Calculated properties

crystal, space group, system, theory, chemical isomer shift of Ru relative to ruthenium metal [mm/s], Mössbauer quadrupole coupling of ruthenium [mm/s], EFG Vzz (Ru) [×10²¹ V/m²], ruthenium electric field gradient (EFG) asymmetry parameter
cubic VFeRuZn, F-43m, Mössbauer hyperfine parameters of 99Ru, r²SCAN, -0.11, -0.12, -1.57, 0.00
triclinic RuIrTe6, P-1, Mössbauer hyperfine parameters of 99Ru, r2SCAN+rVV10, -0.51, -0.13, -1.62, 0.20